[HSE06] ZnBaOS (space group P3m1), (11-20) slab, 6.0 Å film: ionization potential (IP) = 5.11 eV
[HSE06] BaPt4Pd8 (space group C2/m): DOS near E_F (about ±0.4 eV) = 0.793 states/eV per atom
[MGGAC] magnesium lanthanum niobium nitride (Mg2LaNbN4) (space group Pmn2_1): theoretical widest band gap in the vicinity of the Fermi level = 3.146 eV, theoretical HOMO-LUMO gap = 3.146 eV
[r2SCAN+rVV10] Ni-Au-Zn compound Ni4AuZn3 (space group Pmma), neutral Au_Zn (site 2 of 3), 32-atom cell: DOS near E_F (about ±0.4 eV) = 0.597 states/eV per atom
[LDA] SnSi3CGe3 (space group R3m), (11-20) surface, 9.6 Å film: workfunction = 4.72 eV
[HSE06] hafnium zirconium molybdenum silicide (HfZrMoSi2) (space group Cmmm): mean atomic volume = 16.8 Å³/atom
[G0W0+BSE] LaTlI (space group P-3m1), sheet, 1 layer (remark: doubtful): E_b (lowest direct exciton) = 0.346 eV, lowest bright exciton energy = 0.841 eV
[HSE06] Sc6Sb5Te (space group C2/m), (010) surface, 12.3 Å film: theoretical band gap = 0.00 eV